Calculated properties

## initially bare α-Al2O3(0001), then modified (O replaced by 2 F: 5.1 per nm²), recoil ejection of AlF from the surface, kick along the outward normal to the group AlF as a whole, which has 2 Al-O and 2 Al-F bonds to the surface and whose Al lies 1.15 Å below the highest atom, 1.37 nm² cell at 0 K, one trajectory after a recoil of 7.644 eV, the departing fragment being the kicked atoms with any ligands that hung on them, less any that have broken away
r2SCAN molecular dynamics results
remark: may be off, as the trajectory didn't conserve energy well
greatest force pulling the departing fragment back: 4.81 eV/Å
Δz of the departing fragment at the maximum restoring force: 0.82 Å